Computed values

Q: What does r²SCAN give for monoclinic CCl5Gd4 (space group C2/m) (remark: the magnetic order is undecided)?
A: The largest site-resolved magnetic moment is 7.02 μ_B, the volume magnetization μ0M is 0.72 T, the abs((N_↑ − N_↓)/(N_↑ + N_↓)) at EF is 49 % and the energy gain of the FM state over the most stable alternative spin configuration is -2 meV per magnetic atom.

Q: What does r²SCAN give for U2Pt2Sn (space group P42/mnm) (remark: the magnetic order is undecided)?
A: The largest site-resolved magnetic moment is 2.17 μ_B, the volume magnetization μ0M is 0.01 T, the abs((N_↑ − N_↓)/(N_↑ + N_↓)) at EF is 23 % and the energy gain of the FM state over the most stable alternative spin configuration is -7 meV per magnetic atom.

Task: estimate the r²SCAN result for MnFe3Si8 (space group P4/mmm) (remark: the magnetic order is undecided).
Answer: largest site-resolved magnetic moment 0.73 μ_B, volume magnetization μ0M 0.10 T, abs((N_↑ − N_↓)/(N_↑ + N_↓)) at EF 9 % and energy gain of the FM state over the most stable alternative spin configuration 7 meV per magnetic atom

Q: What does B3LYP give for monoclinic C12Cd11N24Pd (space group C2/m) (remark: the magnetic order is undecided)?
A: The largest site-resolved magnetic moment is 1.24 μ_B and the volume magnetization μ0M is 0.04 T.